{"compound": "CsVO2(SeO3)", "space_group": "P2_1, no. 4", "method": "r2SCAN meta-GGA", "energy separation between the two highest valence bands [eV]": 0.00}
{"compound": "Cs2HoTmSe4", "space_group": "P2/m", "method": "r2SCAN+rVV10", "energy separation between the two highest valence bands [eV]": 0.00}
{"compound": "C6H4N2S2", "space_group": "P2_1/c, no. 14", "method": "r2SCAN+rVV10", "energy separation between the two highest valence bands [eV]": 0.00}
{"compound": "Y6C3SeS2", "space_group": "C2/m, no. 12", "method": "r2SCAN meta-GGA", "energy separation between the two highest valence bands [eV]": 0.00}
{"compound": "CuInSiSe4", "space_group": "I-4, no. 82", "method": "r2SCAN+rVV10", "energy separation between the two highest valence bands [eV]": 0.00}
{"compound": "AgAuGa2Te4", "space_group": "I-4", "method": "r2SCAN+rVV10", "energy separation between the two highest valence bands [eV]": 0.08}
{"compound": "C9H9ClCuN5", "space_group": "P-1, no. 2", "method": "r2SCAN+rVV10", "energy separation between the two highest valence bands [eV]": 0.01}
{"compound": "Lu(CH3ON)2(HCO2)3", "space_group": "C2, no. 5", "method": "r2SCAN meta-GGA", "energy separation between the two highest valence bands [eV]": 0.12}
{"compound": "BaScHS2", "space_group": "P4/mmm, no. 123", "method": "r2SCAN meta-GGA", "energy separation between the two highest valence bands [eV]": 0.52}
{"compound": "Li2AlF5", "space_group": "Cmcm, no. 63", "method": "r2SCAN meta-GGA", "energy separation between the two highest valence bands [eV]": 0.00}
{"compound": "Rb2HI", "space_group": "R-3m, no. 166", "method": "r2SCAN+rVV10", "energy separation between the two highest valence bands [eV]": 0.73}
{"compound": "HgAuO2", "space_group": "P-1, no. 2", "method": "r2SCAN meta-GGA", "energy separation between the two highest valence bands [eV]": 0.50}